SiO2 (amorphous, surface OH: 4.1 nm⁻²), band of the bend of OH bonded to Si (mixed with the motion of the slab's own bonds; the lower in wavenumber of 2 such; one mode per cell) at the reacting site before the step O-H* + SiMe3Cl → O-SiMe2Cl* + CH4, 1.5 nm² per periodic cell; DFT (PBEsol) (remark: such values missed their lab check in r2SCAN+rVV10; one small patch, and a learned potential made the glass; less sure, as it couples to atoms that were held); harmonic wavenumber: 812 cm-1